First-principles data

According to LDA (VWN), orthorhombic V3Te2 (Fmmm) has an average DOS within approximately ±0.4 eV of the Fermi level of 0.741 states/eV per atom.